Calculated properties

(112̄0)-oriented rhombohedral Ag₆Cu surface (R3̄m, No. 166), film thickness 7.1 Å by BEEF-vdW => work function Φ 4.35 eV
Sr2In3Bi2 (C2/m), (110) surface, 9.5 Å film by DFT (PBEsol) => work function Φ 3.26 eV
Mn3Pd7 (C2/m), (100) surface, 20.3 Å film by DFT (r2SCAN) (remark: not the ground state) => work function Φ 4.35 eV
(112̄0)-oriented trigonal NbMoN surface (P3m1, No. 156), film thickness 7.7 Å by DFT (PBEsol) => work function Φ 3.95 eV